| formula | case | theory | remark | thermochemical threshold energy at 0 K [eV] |
|---|---|---|---|---|
| gas-phase dissociative electron attachment e⁻ + CuCl(CNMe) → CuCl + CNMe⁻ (as loosely held pieces) | CNMe: methyl isocyanide | ωB97M-V//ωB97X-D3(BJ) | not checked against measurements | 2.36 |
| gas-phase dissociative electron attachment e⁻ + SiCl(OMe) → SiCl + OCH3⁻ | - | PBE0-D3(BJ)//ωB97X-D3(BJ) | not checked against measurements | 3.18 |